{"compound": "ZrSSe/SnS2 heterobilayer (ZrSSe on top, ordered S-Zr-Se from the bottom) at the midpoint between the AbC AcB and AbC BaC stackings", "system": "stacking listed bottom to top, anions in uppercase, layers strained to a common in-plane lattice constant", "method": "rev-vdW-DF2", "remark": "not checked against measurements", "electrostatic potential step (vacuum above minus below) [mV]": -18.4}
{"compound": "bilayer of GaSe-type GaInS2 (S-In-Ga-S from the bottom) on SnSe2 in AbC BaaB stacking", "system": "stacking listed bottom to top, anions in uppercase, layers strained to a common in-plane lattice constant", "method": "HSE06-D3(BJ) on r2SCAN+rVV10 geometries", "remark": "not checked against measurements", "electrostatic potential step (vacuum above minus below) [mV]": 335.4}
{"compound": "parallel-aligned GaS homobilayer with AbbA-BccB stacking order", "system": "under a normal load of 1 GPa, stacking sequence read from the bottom, uppercase = anion", "method": "HSE06-D3(BJ) on r2SCAN+rVV10 geometries", "remark": "not checked against measurements", "electrostatic potential step (vacuum above minus below) [mV]": -11.2}
{"compound": "bilayer of GaSe-type Ga2SSe (S-Ga-Ga-Se from the bottom) on HfS2 midway between AbC AccA and AbC BaaB stacking", "system": "stacking listed bottom to top, anions in uppercase, layers strained to a common in-plane lattice constant", "method": "HSE06-D3(BJ) on r2SCAN+rVV10 geometries", "remark": "not checked against measurements", "electrostatic potential step (vacuum above minus below) [mV]": 208.4}
{"compound": "SnSSe/SnS2 heterobilayer (SnSSe on top, ordered S-Sn-Se from the bottom) at the midpoint between the AbC AcB and AbC BaC stackings", "system": "stacking listed bottom to top, anions in uppercase, layers strained to a common in-plane lattice constant", "method": "rev-vdW-DF2", "remark": "not checked against measurements", "electrostatic potential step (vacuum above minus below) [mV]": 326.1}
{"compound": "boron phosphide layer on WSSe (Se bottom, W middle, S top) in AbA Ac stacking", "system": "stacking listed bottom to top, anions in uppercase, layers strained to a common in-plane lattice constant", "method": "HSE06-D3(BJ) on r2SCAN+rVV10 geometries", "remark": "not checked against measurements", "electrostatic potential step (vacuum above minus below) [mV]": -688.1}